DFT results

zincblende SZn (space group F-43m), +1.5% [110]/[001] shear strain / PBEsol / energy difference ΔE with respect to the unstrained lattice 0.649 meV per atom / τ 0.735 GPa
MgPb2S2Se (space group P3m1) / PBEsol / theoretical density 6.745 g/cm^3 / average nearest-neighbor distance 2.814 Å / unit-cell parameter a 4.049 Å / c-axis length 10.09 Å / mean bond length between the Mg site and its 6 nearest neighbours 2.730 Å
MoRuV2 (space group Fm-3m), at p = 1.5 GPa / r²SCAN (remark: doubtful) / average electron speed at the Fermi level 3.079 10⁵ m/s
AlC2GaW4 (space group P-6m2), +0.5% strain applied along the [0001] axis / LDA / calculated E_gap 0.00 eV